NaAg₃ZrSe₄ (#215)
functional: DFT-PBEsol
static relative permittivity: 7.5

Ni₆Co₅Pt (#6)
functional: DFT (r2SCAN)
DOS within ~0.4 eV of EF: 0.991 states/eV per atom
spin polarization ratio near the Fermi energy: -71.04 %
highest spin magnetic moment among all atomic sites: 2.020 Bohr magnetons
ΔE_mix vs. P2/m NiPt and P2/m NiCo: 16.86 meV atom⁻¹